Calculated properties

- amorphous In-Ga-Zn oxide (In:Ga:Zn = 4:1:1), O atom (bonded to 3 In and 1 Ga; 3.75 Å from the defect) at an O vacancy holding one H (charge +1; as H on metal; the missing O was bonded to 3 In and 1 Zn; nearest metals In at 2.0 Å, In at 2.2 Å, Zn at 2.3 Å, In at 2.4 Å and Zn at 3.2 Å): HSE06 on r2SCAN geometries (remark: such values missed their lab check; a learned potential made the glass) quadrupole coupling C_Q of ¹⁷O 2.31 MHz
- InNi2La2 (Pbam, No. 55), crystal structure from r2SCAN, cell edges c, a, b in order of increasing length: DFT-PBEsol ballistic conductance per area (across the (111) plane) 0.410 ×10¹⁵ S/m²
- gas-phase dissociation Ta(OEt)⁺ → Ta + OEt⁺ (rearranged): ωB97M-V//ωB97X-D3(BJ) (remark: not checked against measurements; includes a large, rough spin-orbit shift; a ground state's spin is unsure; an atom's spin-orbit lowering may be too small) dissociation energy at 0 K 3.93 eV
- β-Ga2O3 (C2/m, No. 12), Cu in an interstitial position, q = +1: DFT-PBEsol distance from Cu to O (the 2 nearest O) 1.80 Å, stretching force constant between Cu and O (the 2 nearest O) 17.4 eV/Å², distance from Cu to Ga (the 2 nearest Ga) 2.44 Å, stretching force constant between Cu and Ga (the 2 nearest Ga) 3.8 eV/Å²
- amorphous SiO2 with 4.1 OH/nm², reaction [C2H3O2]* + AlMe2(OiPr) → Me* + [C2H3O2]AlMe(OiPr) (AlMe2(OiPr) = isopropoxodimethylaluminium) at a full inhibitor layer of acetic acid (bound by AcOH + OH* → C2H3O2* + H2O; 3.4 per nm²), less one molecule per cell,, 1.45 nm² supercell: r2SCAN+rVV10 (remark: not checked against measurements; a higher saddle may lie on the way; an unconfirmed saddle; one patch of a glass that a learned potential made; the slab has a lower form) transition-state energy (relative to the separated reactants) 0.04 eV, activation barrier (from the adsorbed state) 1.48 eV
- dissociation of adsorbed SiH3OC(CH3)(CHC(CH3)(O)) into acac* and SiH3* on Ru(0001), acac: acetylacetonate: harmonic transition-state theory on optB88-vdW//rev-vdW-DF2 (remark: the same calculation in rev-vdW-DF2 missed its lab check on barriers; it probably has a faster way to split; only an estimate, as no saddle converged; a reactant or product has no intact minimum) log10 of the backward rate constant in s⁻¹ (300 °C, per site at unit coverages) 4.9
- Rh_2 cluster on the clean distorted cubic TaN(100) surface, most favorable adsorption geometry found, cluster unreacted with the surface: r2SCAN+rVV10 (remark: this method missed its lab check; the slab's magnetism may be an artefact; a soft, vacancy-free slab, unlike the real crystal) binding energy per atom against isolated adatoms (positive if bound) 0.15 eV, energy to detach one atom as an isolated adatom 0.31 eV, energy per atom relative to the bulk metal 1.15 eV, binding energy per atom against free atoms (positive if bound) 4.63 eV
- adsorbed SiCl + adsorbed H → adsorbed HCl + adsorbed Si over Cu(111): harmonic transition-state theory on RPBE//rev-vdW-DF2 (remark: only an estimate, as no saddle converged) log10 of the forward rate constant in s⁻¹ (200 °C, per site at unit coverages) -3.7, log10 of the forward rate constant in s⁻¹ (300 °C, per site at unit coverages) -0.7, log10 of the forward rate constant in s⁻¹ (400 °C, per site at unit coverages) 1.4, log10 of the backward rate constant in s⁻¹ (300 °C, per site at unit coverages) 9.4
- CH3CH(CH3)OH(a) → CH3C(CH3)OH(a) + H(a) on the Ni(111) facet: harmonic transition-state theory on rev-vdW-DF2 (remark: this method missed its lab check on barriers) log10 of the forward rate constant in s⁻¹ (200 °C) 5.2, log10 of the forward rate constant in s⁻¹ (300 °C) 6.6, log10 of the forward rate constant in s⁻¹ (400 °C) 7.6, log10 of the backward rate constant in s⁻¹ (300 °C, per site at unit coverages) 7.5, log10 of the reaction probability per collision from the gas (300 °C) -4.0
- wz-AlN:Mg,Ta with 25% Mg and 12.5% Ta as percentages of all cation sites, (0001) epitaxial film, biaxial strain of -1%, alloy modelled by one Al30Mg12Ta6N48 SQS, spatially uniform P reversal passing through hexagonal BN-like layers: DFT-PBEsol (remark: the same calculation in r2SCAN+rVV10 missed its lab check; real films switch at far lower fields) intrinsic coercive field from the path's steepest slope (forward) 24.4 MV/cm, intrinsic coercive field from the path's steepest slope (backward) 22.9 MV/cm
- cleavage of the MnO2Cl–O bond in gas-phase MnO3Cl: PBE0-D3(BJ)//ωB97X-D3(BJ) (remark: not checked against measurements; the double hybrid and the other functionals disagree; a ground state's spin is unsure) bond dissociation energy at 0 K 2.63 eV
- 4H-SiC (0001) surface with all dangling bonds capped by H, reaction SiH2Cl2(g) + H* → SiH2Cl* + HCl(g) (exchange with a surface group; the two bonds swap partners) at a surface Si atom, 0.98 nm² surface cell: r2SCAN+rVV10 length of the new Si-Si bond in the product 2.42 Å
- monoclinic HfO2 (P21/c), vacancy of O, charge -1, spin 1/2, on the O site with 4 Hf at a mean 2.20 Å, about C1 symmetry, nucleus: Hf with 7 O at 2.04 to 2.26 Å, 5.75 Å from the atom with the most spin: DD-PBE0 on HSE06 geometries net spin on the atom (in its Voronoi cell) 0.013 electrons
- Si(001)-(2×1) with SB steps having rebonded edges and H passivation away from the reaction site, reaction GeCl2(g) → GeCl2* (addition to dangling bonds; the Ge atom bridges the two sites) at the two atoms of the upper terrace's last dimer (bare Si and bare Si), 4.73 nm² surface cell: r2SCAN+rVV10 (remark: one of the step's bonds has already formed) zero-point correction to the adsorption energy before reaction 0.02 eV
- reaction WF2(NH2)(g) + e⁻ → WF(NH2)⁺(g) + F(g) + 2e⁻: PBE0-D3(BJ)//ωB97X-D3(BJ) (remark: not checked against measurements; a ground state's spin is unsure) thermochemical threshold energy at 0 K 13.00 eV
- CrB-type VB (Cmcm), r2SCAN structure, axes c < a < b: PBEsol + Boltzmann transport with a constant mean free path (remark: the same calculation in r2SCAN missed its lab check) ordinary weak-field Hall coefficient at 295 K (negative if electron-like) (field along a) -5.48 ×10⁻¹⁰ m³/C, ordinary weak-field Hall coefficient at 295 K (negative if electron-like) (field along b) -2.90 ×10⁻¹⁰ m³/C, ordinary weak-field Hall coefficient at 295 K (negative if electron-like) (field along c) -8.03 ×10⁻¹⁰ m³/C, ordinary weak-field Hall coefficient at 295 K (negative if electron-like) (averaged over directions) -5.47 ×10⁻¹⁰ m³/C